Calculated properties

| Formula | System | Theory | Remark | Result |
|---|---|---|---|---|
| Mn-doped β-Ga2O3 (C2/m, 8.33% of Ga sites substituted, 3.2×10²¹ cm⁻³) | ordered array of neutral impurities, 6 nearest-neighbor O, pure host's r2SCAN lattice, local symmetry Cs, spin-orbit coupling neglected | LAK on r2SCAN geometries | not checked against measurements; another form is close in energy, and other methods may prefer it | calculated lowest majority-spin in-gap impurity band centre, E − E_VBM 1.72 eV; calculated E_min(IB, majority spin) − E_VBM for the lowest in-gap impurity band 1.54 eV; calculated lowest majority-spin in-gap IB top above the VBM 1.90 eV; occupancy of the lowest majority-spin impurity band in the band gap 100 %; Mn weight of the lowest majority-spin impurity band in the band gap 59 %; share on Mn's neighbours of the lowest majority-spin impurity band in the gap 34 % |
| rutile GeO2 (P42/mnm) doped with Mo on 4.17% of the Ge sites (1.5×10²¹ cm⁻³) | periodic neutral impurities, r2SCAN lattice of the undoped host, spin-orbit coupling neglected | DFT (r2SCAN) | not checked against measurements | calculated lowest majority-spin in-gap impurity band centre, E − E_VBM 0.99 eV; calculated E_min(IB, majority spin) − E_VBM for the lowest in-gap impurity band 0.98 eV; calculated lowest majority-spin in-gap IB top above the VBM 1.00 eV; occupancy of the lowest majority-spin impurity band in the band gap 100 %; Mo weight of the lowest majority-spin impurity band in the band gap 79 %; share on Mo's neighbours of the lowest majority-spin impurity band in the gap 7 % |
| cubic SrTiO3 (Pm-3m) with Mo on 3.7% of the Ti sites (6.2×10²⁰ cm⁻³) | periodic array of neutral dopants, at the undoped r2SCAN lattice, site symmetry 4/mmm, no spin-orbit coupling | TASK on r2SCAN geometries | not checked against measurements; another form is close in energy, and other methods may prefer it | calculated lowest majority-spin in-gap impurity band centre, E − E_VBM 2.26 eV; calculated E_min(IB, majority spin) − E_VBM for the lowest in-gap impurity band 2.10 eV; calculated lowest majority-spin in-gap IB top above the VBM 2.35 eV; occupancy of the lowest majority-spin impurity band in the band gap 97 %; Mo weight of the lowest majority-spin impurity band in the band gap 57 %; share on Mo's neighbours of the lowest majority-spin impurity band in the gap 15 % |
| Mo-doped ZnO (P63mc, 6.25% of Zn sites substituted, 2.6×10²¹ cm⁻³) | neutral dopant array, unrelaxed cell (undoped r2SCAN lattice), site symmetry m, SOC off | TASK on r2SCAN geometries | not checked against measurements; another form is close in energy, and other methods may prefer it; dopant states pin the Fermi level, so the carrier count is an estimate | calculated lowest majority-spin in-gap impurity band centre, E − E_VBM 1.39 eV; calculated E_min(IB, majority spin) − E_VBM for the lowest in-gap impurity band 1.36 eV; calculated lowest majority-spin in-gap IB top above the VBM 1.46 eV; occupancy of the lowest majority-spin impurity band in the band gap 100 %; Mo weight of the lowest majority-spin impurity band in the band gap 76 %; share on Mo's neighbours of the lowest majority-spin impurity band in the gap 15 % |
| SiGe (F-43m) with Mn on 3.12% of the Ge sites (7.3×10²⁰ cm⁻³) | ordered alloy, periodic array of neutral dopants, at the undoped r2SCAN lattice, no spin-orbit coupling | LAK on r2SCAN geometries | not checked against measurements; its carriers are neither clearly free nor bound; the valence band edge is ill-defined | calculated lowest majority-spin in-gap impurity band centre, E − E_VBM 0.06 eV; calculated E_min(IB, majority spin) − E_VBM for the lowest in-gap impurity band -0.15 eV; calculated lowest majority-spin in-gap IB top above the VBM 0.65 eV; occupancy of the lowest majority-spin impurity band in the band gap 90 %; Mn weight of the lowest majority-spin impurity band in the band gap 31 %; share on Mn's neighbours of the lowest majority-spin impurity band in the gap 25 % |
| c-BN:Ge (F-43m) with Ge_N on 1.56% of N sites, 1.3×10²¹ cm⁻³ | neutral dopants in a periodic supercell, lattice constants fixed at the undoped r2SCAN values, 3m site symmetry, without SOC | TASK on r2SCAN geometries | not checked against measurements; another form is close in energy, and other methods may prefer it | calculated lowest majority-spin in-gap impurity band centre, E − E_VBM 1.55 eV; calculated E_min(IB, majority spin) − E_VBM for the lowest in-gap impurity band 1.36 eV; calculated lowest majority-spin in-gap IB top above the VBM 1.94 eV; occupancy of the lowest majority-spin impurity band in the band gap 100 %; Ge weight of the lowest majority-spin impurity band in the band gap 34 %; share on Ge's neighbours of the lowest majority-spin impurity band in the gap 27 % |